Computed values

Crystal & Space group & System & Functional & Remark & Result & observed \\
\hline
Ba5O2Sb2 & P4/mmm, No. 123 & - & HSE06+SOC & - & intrinsic carrier concentration at 600 K 1.8e+16 cm^-3; intrinsic carrier concentration at 900 K 3.7e+17 cm^-3 & - \\
CrTiVSe4 & Cm & - & r²SCAN and PBEsol+U & - & second-order elastic constant C11 119 GPa; second-order elastic constant C12 33.8 GPa; second-order elastic constant C13 30.1 GPa; second-order elastic constant C22 125 GPa; second-order elastic constant C23 37.1 GPa; second-order elastic constant C33 141 GPa & - \\
tetrarooseveltite (AsBiO4) & - & - & DFT-r2SCAN & - & rms atomic displacement of bismuth per Cartesian direction at 298 K 0.091 Å; rms atomic displacement of arsenic per Cartesian direction at 298 K 0.067 Å; rms atomic displacement of oxygen per Cartesian direction at 298 K 0.091 Å & - \\
La2O4Pt & Cmce, No. 64 & - & DFT-r2SCAN & - & formation energy relative to the convex hull 36 meV/atom; energy of cohesion 6.37 eV/atom; ρ 8.35 g cm⁻³; formation energy E_f calculated with spin–orbit coupling (SOC) -2.811 eV/atom & - \\
Ba2MoO6Y & P-1, No. 2 & - & r²SCAN+U & - & vibrational Helmholtz energy A_vib at 50 K 51 meV/atom; vibrational Helmholtz energy A_vib at 100 K 49 meV/atom; vibrational Helmholtz energy A_vib at 200 K 35 meV/atom; vibrational Helmholtz energy A_vib at 298 K 12 meV/atom; vibrational Helmholtz energy A_vib at 600 K -96 meV/atom; vibrational Helmholtz energy A_vib at 1000 K -296 meV/atom & - \\
S4V3 & P6_3/m, No. 176 & - & DFT-r2SCAN & - & shortest V–S distance 2.38 Å & - \\
CuMgO2 & Cmme, No. 67 & absolute temperature 600 K & DFT-r2SCAN & - & median mean free path (MFP) of heat-conducting phonons 17 nm; κ-weighted median phonon speed 3.9 km s⁻¹; thermal-conductivity-weighted median phonon lifetime 4.0 ps & - \\
CoMnO6Sc2 & P2_1/c, No. 14 & - & r²SCAN+U & - & cV(298 K) 0.626 J g⁻¹ K⁻¹ & - \\
orthorhombic As2O5 & - & holes & HSE06+SOC & The holes are so heavy that they may hop rather than move in bands, which the calculation assumes & thermoelectric power at 600 K and a carrier density of 1e+18 cm⁻³ 802 μV/K; thermoelectric power at 600 K and a carrier density of 1e+19 cm⁻³ 603 μV/K; thermoelectric power at 600 K and a carrier density of 1e+20 cm⁻³ 404 μV/K; thermoelectric power at 600 K and a carrier density of 1e+21 cm⁻³ 204 μV/K & - \\
Pr4O4Se3 & Amm2 & at 600 K & DFT-r2SCAN & - & lattice thermal conductivity (κl) along [100] 2.8 W/mK; lattice thermal conductivity κl in the b direction 3.5 W/mK; c-axis phonon thermal conductivity kph 1.4 W/mK & - \\
Bi2Cl8Hg3S2 & C2/m, No. 12 & - & r²SCAN+rVV10 & - & vibrational Helmholtz energy A_vib at 50 K 25 meV/atom; vibrational Helmholtz energy A_vib at 100 K 18 meV/atom; vibrational Helmholtz energy A_vib at 200 K -9 meV/atom; vibrational Helmholtz energy A_vib at 298 K -46 meV/atom; vibrational Helmholtz energy A_vib at 600 K -205 meV/atom; vibrational Helmholtz energy A_vib at 1000 K -475 meV/atom & - \\
BaGeZn & P6_3/mmc, No. 194 & - & r²SCAN+SOC & The undoped crystal's own electrons and holes change the coefficient by 10 μV/K or more up to 10²¹ per cm³ at 300 K, up to 10²¹ at 600 K and up to 10²¹ at 900 K, and the second set's often at heavier doping and lower temperature too. Those values, of which some even have their sign reversed, hang on the overlap, and on giving electrons and holes the same relaxation time. r2SCAN can close a real gap. HSE06 gives these bands no gap & intrinsic Seebeck coefficient at room temperature -2 μV/K; intrinsic Seebeck coefficient at 600 K -4 μV/K; intrinsic Seebeck coefficient at 900 K -1 μV/K & - \\
hexagonal Cl3La & P6_3/m, No. 176 & - & r²SCAN and r²SCAN+rVV10 & - & static k value 8.8 & static permittivity = 8.02 (hexagonal, single crystal, in the basal plane, 82 K, IR reststrahlen reflection fit) \\
Ti2AlC & R3m & - & DFT-r2SCAN & without LO-TO splitting & highest-frequency Γ mode without LO–TO splitting 653 cm-1 & - \\
HfO8Si2Ti & I-4m2, No. 119 & - & DFT-r2SCAN & without LO-TO splitting & highest-frequency Γ mode without LO–TO splitting 1069 cm-1 & - \\
O13P4Pb3 & P-1, No. 2 & - & DFT-r2SCAN & - & highest phonon frequency ω_max 1253 cm-1; maximum ωLO(Γ) 1253 cm-1; arithmetic mean of the phonon frequencies 457 cm-1; Debye temperature ΘD based on the mean phonon frequency ⟨ω⟩ 876 K; maximum phonon gap width Δω_max 121 cm-1; zero-point vibrational energy (ZPVE) 84.9 meV/atom & - \\